Simulation summary

AlLuB2O6 (R-3, #148) (+2.4% biaxial strain in the (0001) plane, other dimensions held) was studied in MACE-MPA-0 (machine-learned potential), where its energy relative to the unstrained cell equals 16.47 meV/atom and its mean in-plane stress, positive in tension equals 10.86 GPa.
Within MACE-MPA-0 (machine-learned potential), Ti5Al11 (P4mm) (+3.6% uniaxial strain along [110], other dimensions held) is found to have an energy relative to the unstrained cell of 13.79 meV/atom and a uniaxial stress, positive in tension of 7.278 GPa.